Computed values

reconstructed clean monoclinic HfO₂(001) in which each replaced O then gave way to 2 F, at 2.8 per nm², recoil ejection of Hf from the surface, kick along the outward normal to the Hf atom, which has 4 Hf-O and 2 Hf-F bonds to the surface and lies 1.21 Å below the highest atom, 1.06 nm² cell at 0 K, one trajectory after a recoil of 17.24 eV, the departing fragment being the kicked atoms with any ligands that hung on them, less any that have broken away
functional: r2SCAN molecular dynamics
magnetic moment within the departing fragment's atomic spheres at 13.74 fs: 0.00 Bohr magnetons
magnetic moment within the departing fragment's atomic spheres at 25.52 fs: 0.00 Bohr magnetons
magnetic moment within the departing fragment's atomic spheres at 41.54 fs: 0.00 Bohr magnetons
magnetic moment within the departing fragment's atomic spheres at 58.96 fs: 0.00 Bohr magnetons
magnetic moment within the departing fragment's atomic spheres at 79.94 fs: 0.00 Bohr magnetons
magnetic moment within the departing fragment's atomic spheres at 109.33 fs: 0.00 Bohr magnetons